rhombohedral SrCdAsI (R$\bar{3}$m, no. 166), +1% isotropic strain within the (0001) plane / r²SCAN+D3(BJ) / energy relative to the unstrained structure 1.455 meV/atom / average in-plane stress (tensile positive) 0.715 GPa
tetragonal WMoSn (I4/mmm, no. 139), -1% isotropic strain within the (001) plane / CHGNet 0.3.0 (machine-learned potential) (remark: doubtful: it relaxed to a cell whose proportions differ from the given one's by over 8%) / energy relative to the unstrained structure 1.361 meV/atom / average in-plane stress (tensile positive) -1.107 GPa